DFT results

compound & system & theory & remark & initial-state O 1s binding-energy shift (relative to its element's mean in the defect-free film) [eV] & initial-state O 1s binding-energy shift (relative to the same atom without the defect) [eV] \\
\hline
amorphous InGaZnO$_4$ & O atom (bonded to 2 In and 1 Ga; 3.53 Å from the defect) at an O vacancy (charge 0; the missing O was bonded to 2 In and 1 Zn; nearest metals In at 1.7 Å, In at 2.0 Å, Zn at 2.6 Å, Ga at 3.4 Å and Ga at 3.7 Å) & r2SCAN & not checked against measurements; a learned potential made the glass; with the core hole its sign may differ & -0.69 & -0.05 \\
amorphous InGaZnO_x (In/Ga/Zn molar ratio 3/1/2) & O atom (bonded to 4 In; 3.51 Å from the defect) at an O vacancy (charge 0; the missing O was bonded to 1 In, 2 Ga and 1 Zn; nearest metals In at 1.7 Å, Ga at 2.0 Å, Zn at 2.1 Å, Ga at 2.2 Å and In at 3.7 Å) & r2SCAN & not checked against measurements; a learned potential made the glass; it may ionize in a larger cell; with the core hole its sign may differ & -0.19 & 0.03 \\
amorphous InGaZnO_x (In/Ga/Zn molar ratio 2/1/2) & O atom (bonded to 2 In, 1 Ga and 1 Zn; 2.90 Å from the defect) at an O vacancy holding one H (charge +1; as H on metal; the missing O was bonded to 2 In, 1 Ga and 1 Zn; nearest metals Zn at 1.9 Å, In at 2.2 Å, Ga at 2.4 Å, In at 2.6 Å and Zn at 3.1 Å) & r2SCAN & not checked against measurements; a learned potential made the glass; without the cell's charged background, about 0.2 eV higher per unit of positive charge; with the core hole its sign may differ & 0.44 & -0.06 \\
amorphous In-Ga-Zn oxide (In:Ga:Zn = 1:3:2) & O atom (bonded to 1 In, 1 Ga and 1 Zn; 2.56 Å from the defect) at an O vacancy holding one H (charge -1; as H on metal; the missing O was bonded to 1 In and 3 Ga; nearest metals Ga at 1.8 Å, Ga at 2.2 Å, In at 2.2 Å, Ga at 2.4 Å and Ga at 3.0 Å) & r2SCAN & not checked against measurements; a learned potential made the glass; metals trap two of the electrons, and in HSE06 such forms are almost never as stable as charge +1; includes a lasting rearrangement of the glass; without the cell's charged background, about 0.2 eV higher per unit of positive charge; with the core hole its sign may differ & -0.21 & 0.05 \\